{"formula": "adsorbate-free Si(100) with buckled Si-Si dimers in a p(2×2) arrangement", "case": "O atom (bonded to C, and to Si of the surface) of intact adsorbed acetylacetone (enol), coverage 0.85 per nm²", "xc": "PBEsol ΔSCF on r2SCAN+rVV10 geometries", "remark": "not checked against measurements; at best metastable, as a reacted form is lower", "chemical shift ΔEb of the O 1s photoelectron line against C-bonded O in acetylacetone vapour [eV]": -0.33}
{"formula": "HfO2/SiO2 bilayer on (001)-oriented Si0.75Ge0.25 epitaxially strained to the Si lattice", "case": "O atom (bonded to 1 Si at 1.66 Å and 1 P at 1.66 Å with an angle of 152°; bonded to the added P; 0.1 Å into the Si0.75Ge0.25 from the Si0.75Ge0.25/SiO2 interface at the channel's upper face) at a Si dangling bond (backed by one Ge, one O and one Si) with P in place of the Si (charge 0; 0.5 Å into the Si0.75Ge0.25 from the Si0.75Ge0.25/SiO2 interface at the channel's upper face) in a stack", "xc": "r2SCAN ΔSCF on HSE06 geometries", "remark": "atoms' shifts narrowly missed their lab check; one small model of the interface; the alloy is an ordered stand-in; includes this model's interface dipole", "O 1s core-electron binding energy (CEBE) minus its mean inside the amorphous SiO2 on the channel's top face without the defect [eV]": -0.89}
{"formula": "In2O3 in the amorphous phase", "case": "hydroxyl's O at interstitial H (charge -1; with two electrons trapped on metals)", "xc": "LAK ΔSCF on r2SCAN geometries", "remark": "a learned potential made the glass; without the cell's charged background, about 0.2 eV higher per unit of positive charge; most sites may ionize in a larger cell; some sites aren't minima in HSE06; most sites include a lasting rearrangement of the glass; most sites are probably less stable than at charge +1", "avg. ΔBE(O 1s) (16 sites, vs. mean O BE of the defect-free film) [eV]": 1.43, "O 1s binding energy minus its mean over O atoms in the defect-free film, lowest of 16 sites [eV]": 1.01, "ΔBE(O 1s) relative to the O mean in the defect-free film (max of 16 sites) [eV]": 1.93}
{"formula": "a-HfO2/a-SiO2 stack", "case": "O atom (bonded to 2 Si at 1.71 to 1.77 Å and 1 Hf at 2.13 Å; 1.5 Å from the defect's centre; 0.7 Å into the amorphous SiO2 from the interface) at an O vacancy (charge +2; 0.3 Å into the amorphous HfO2 from the interface) in a stack", "xc": "r2SCAN ΔSCF on HSE06 geometries", "remark": "atoms' shifts narrowly missed their lab check; one small model of the interface; includes a wider rearrangement of the stack; atoms move off their sites; includes this model's interface dipole", "O 1s chemical shift from the average binding energy in the bulk-like region of the amorphous HfO2 in the absence of the defect [eV]": 3.71}